crystal & symmetry & functional & result \\
\hline
Ca6AgAl & I4/mmm, no. 139 & r²SCAN & interband part of Im ε(ω) at a photon energy of 0.5 eV 71; interband part of Im ε(ω) at a photon energy of 0.75 eV 35; interband part of Im ε(ω) at a photon energy of 1 eV 21; interband part of Im ε(ω) at a photon energy of 1.25 eV 21; interband part of Im ε(ω) at a photon energy of 1.5 eV 9.2; interband part of Im ε(ω) at a photon energy of 2 eV 4.2 \\
Hf2ZrB6 & P6/mmm, no. 191 & r²SCAN & intraband plasma frequency 4.65 eV; square root of the mean-square Fermi velocity 9.80 ×10⁵ m/s; interconnect figure of merit ρλ 22.7 ×10⁻¹⁶ Ω m²; plasma frequency along the direction where it is lowest 4.43 eV; max. plasma freq. 4.75 eV; resistivity–mean free path product along the best axis 21.7 ×10⁻¹⁶ Ω m² \\
RbAmO2 & P63/mmc & r²SCAN & partial DOS of Am 6d states at EF per eV and Am atom 0.002; partial DOS of Am 5f states at EF per eV and Am atom 0.45; partial DOS of O 2p states at EF per eV and O atom 0.045 \\
ZnNiMnF6 & P-31c, no. 163 & r2SCAN+U shifted to the HSE06 gap & index of refraction at 589 nm for light polarized perpendicular to the c-axis 1.55; refractive index nc at 589 nm 1.53 \\